DFT results

When gaseous NbF5(thf)⁺ (doublet, in loosely held pieces, cation of: pentafluoro(tetrahydrofuran)niobium) is calculated with ωB97X-D3(BJ), the distance between the closest pair of niobium and fluorine atoms is 1.820 Å and the d(Nb–O) is 4.418 Å.